Simulation summary

Crystal & Space group & Case & Method & Remark & Result \\
\hline
Pca2₁ ZrO$_2$ & - & (101) film at -1% biaxial strain, single domain, axis 1 the long one and 3 along the polarization as counted from fluorite & r²SCAN & not checked against measurements & piezoelectric constant e$_{33}$ -1.62 C/m²; piezoelectric constant e$_{31}$ -1.79 C/m²; piezoelectric constant e$_{32}$ -2.08 C/m²; piezoelectric constant e$_{15}$ -0.29 C/m²; piezoelectric constant e$_{24}$ 0.72 C/m² \\
amorphous Al$_2$O$_3$ with 7.2 OH/nm² & - & reaction HBpin → B(pin)* + H* (HBpin = pinacolborane), 1.11 nm² cell & rev-vdW-DF2//r2SCAN+rVV10 & r2SCAN+rVV10 missed its lab check on barriers; includes a surface proton's move; one patch of a glass that a learned potential made; the slab has a lower form & energy barrier with respect to the adsorbed state 0.75 eV \\
TiAl & P4/mmm & free-standing 3.05 nm thick (001) film, indices of the four-atom cell, 15 atomic layers, both faces Al-terminated, 300 K, current along [1-10], by projection on atomic spheres & r²SCAN & - & relative contribution of atomic layer 7 from the top (aluminum) to the ballistic conductance 0.7 %; relative contribution of atomic layer 8 from the top (titanium) to the ballistic conductance 15.0 % \\
the gas-phase reaction LaBr → La + Br & - & - & a collision-limit estimate on ωB97M-V//PBE0-D3(BJ) & not checked against measurements; spin-contaminated; a ground state's spin is unsure; spin-orbit coupling is treated only roughly & upper-bound log10 k(p→∞) at 200 °C, with k in s⁻¹ -33.0; upper-bound log10 k(p→∞) at 300 °C, with k in s⁻¹ -24.7; upper-bound log10 k(p→∞) at 400 °C, with k in s⁻¹ -18.9 \\
ordered In$_{0.125}$Al$_{0.875}$N & Cm & C$_{N}$, an ordered alloy, on the 2a site with 4 Al neighbours at a mean 1.92 Å & r²SCAN & this charge state isn't settled & minimum C–N interatomic distance in charge state +4 1.27 Å; off-center distance of the C dopant, charge state +4 0.16 Å; minimum C–Al interatomic distance in charge state +1 2.00 Å; off-center distance of the C dopant, charge state +1 0.08 Å; minimum C–Al interatomic distance in charge state 0 1.97 Å; off-center distance of the C dopant, charge state 0 0.07 Å \\
amorphous In-Ga-Zn-O (In:Ga:Zn = 1:2:1) & - & O atom (bonded to 3 In and 1 Zn; 2.86 Å from the defect) at interstitial H (charge -1; as H on metal; nearest metals Zn at 1.6 Å, In at 1.9 Å, Ga at 2.8 Å, In at 2.9 Å and In at 2.9 Å) & r²SCAN & not checked against measurements; a learned potential made the glass; usually not the lowest form at this charge; without the cell's charged background, about 0.2 eV higher per unit of positive charge; with the core hole its sign may differ & O 1s binding energy shift without final-state effects, relative to the O average in the defect-free film -0.21 eV; ΔE$_B$(O 1s, initial state) with respect to the same site in the defect-free cell 0.13 eV \\
a vacancy of S in free-standing monolayer SnS (puckered) & - & - & HSE & an unsure charge correction; such values missed their lab check & ε(+2/+1) − E$_v$ 0.73 eV; E$_c$ − ε(+2/+1) 1.50 eV; position of the +2/+1 defect transition level relative to E$_{vac}$ -4.48 eV; ε(−1/−2) − E$_v$ 2.03 eV; E$_c$ − ε(−1/−2) 0.21 eV; position of the -1/-2 defect transition level relative to E$_{vac}$ -3.19 eV \\
decomposition of adsorbed SiCl$_3$OC(CH$_3$)(CHC(CH$_3$)(O)) to adsorbed acetylacetonate and adsorbed SiCl$_3$ on the silicon-terminated (011) face of RhSi in the MnP structure (indexed with b < a < c) & - & acac: acetylacetonate & RPBE//rev-vdW-DF2 & - & transition-state energy relative to the gas-phase reactant 1.45 eV \\
self-trapped-hole peroxide state (q = +2) in a-In-Ga-Zn-O with In:Ga:Zn = 1:1:2 & - & on atoms within a few Å of an O site at the top of the valence band, originally bonded to Zn at 1.82 Å, Zn at 1.91 Å, In at 2.14 Å & HSE06 (relaxed in HSE06) & a learned potential made the glass; not checked against measurements, and a related check on crystals missed; one site in one model; its electronic state is unsure & effective Hubbard correlation energy U of the defect -0.32 eV \\
CH3CH adsorbed on Si-terminated tetragonal MoSi2(112) & - & - & RPBE//rev-vdW-DF2 & the same calculation in rev-vdW-DF2 missed its lab check & formation energy with CH$_4$(g) and H$_2$(g) as reference states 1.84 eV \\
Ag-for-Al substitution at the Σ5 (310)[001] symmetric tilt grain boundary in RuAl of CsCl type & - & substituting for Al 2.0 Å from the boundary plane, one solute atom per 0.84 nm² & r²SCAN & not checked against measurements & segregation energy E$_{seg}$ (zero: solute substituting in bulk RuAl, negative: bound) -0.95 eV \\
gas-phase reaction MoOF4 + Si(OH)(NH2)3 → MoO(OSi(NH2)3)F3 + HF & - & second reactant: a molecular model of a silanol on nitride; surface modeled: silicon nitride & ωB97X-D3(BJ) & - & newly formed H–F bond distance in product 2 0.93 Å; second-product Mayer bond order for the newly created H–F bond 0.97 \\